Sr2Mg2In (Immm); DFT (PBEsol); density 3.49 g/cm³; states at Fermi level 0.68 per eV per atom
AcTlTe2 (I41/amd); r2SCAN+rVV10; density 7.35 g/cm³; energy above competing phases 40 meV/atom; cohesive energy 4.11 eV/atom
In2Hg2Li (I4/mmm), no spin; r2SCAN meta-GGA; density 9.09 g/cm³; cohesive energy 1.59 eV/atom; states at Fermi level 0.317 per eV per atom
PbPd5Mg2 (P4/mmm); r2SCAN meta-GGA; density 9.98 g/cm³; cohesive energy 3.81 eV/atom; states at Fermi level 0.26 per eV per atom
HBO2 (Cc); r2SCAN meta-GGA; density 2.64 g/cm³; cohesive energy 5.50 eV/atom; vs experiment: HBO2 (I, cubic, P-43n): density = 2.486 g/cm³
GaMg2CaN3 (Cm); r2SCAN meta-GGA; density 3.67 g/cm³; cohesive energy 4.07 eV/atom
Au2ZnBr4 (Ima2); r2SCAN meta-GGA; density 5.83 g/cm³; energy above competing phases 52 meV/atom; cohesive energy 2.44 eV/atom
HgF (I4/mmm); rev-vdW-DF2; density 9.58 g/cm³; energy above competing phases -141 meV/atom; vs experiment: density = 8.7 g/cm³